Calculations on Ca3Sb2Br6 (space group R-3m) with vdW-DF3-opt2 yield a ρ of 3.91 g/cm³ and an energy relative to competing phases of 25 meV per atom.
With RPBE, we obtain for monoclinic PbLu₆Bi₉Te₂₄ (space group Cm, #8) (remark: on (001)) a double-layer capacitance (RPBE) of 11.4 μF/cm² and a RPBE potential of zero charge U_PZC of 0.60 V.
With r2SCAN, we obtain for orthorhombic TiBe₂C₂ (space group Pnnm, #58) a ρ of 3.27 g/cm³, an energy relative to competing phases of 394 meV per atom, an E_coh per atom of 5.67 eV/atom and an electronic density of states at the Fermi level N(EF) of 0.13 per eV per atom.
Calculations on F replacing O (F_O) in δ-BiB₃O₆ with the study of a defect in HSE06 (with r²SCAN's lattice and size correction) yield a HSE06 dopant donor ionization energy EC − ED of 0.80 eV, a defect acceptor ionization energy EA − EV calculated with HSE06 of 4.87 eV and a HSE06 depth of the defect's deepest level from the nearer band edge of 0.80 eV.
With r2SCAN, we obtain for orthorhombic Sr₆Mn₂Fe₂O₁₃ (space group Cmmm, #65) a ρ of 5.32 g/cm³, an energy relative to competing phases of 10 meV per atom and an E_coh per atom of 5.38 eV/atom.
With RPBE, we obtain for monoclinic TaNb₅Se₈ (space group Pm, #6) (slab: large) an Ead of H using RPBE of -0.83 eV, an Ead of S using RPBE of -2.59 eV and a RPBE adsorption energy difference E_ads(H) − E_ads(S) of 1.76 eV.
With r2SCAN, we obtain for tetragonal Sr₂₃CdSi₈O₄₀ (space group P4, #75) a shear modulus of elasticity of 49 GPa and a tensile modulus of 113 GPa.
With a calculation of effective masses (r²SCAN on HSE06's structure, without spin-orbit coupling), we obtain for orthorhombic BaCaHfO₄ (space group Cmcm, #63) a DOS effective mass of electrons mde of 1.74 mₑ, a valence-band DOS effective mass of 6.03 mₑ, a mean hole effective mass mh* of 2.29 mₑ, a closest approach in energy of the next band to the lowest conduction band in the vicinity of the CBM of 0.03 eV, a minimum directional electron effective mass of 0.89 mₑ and an electron effective mass in the heaviest direction of 4.11 mₑ.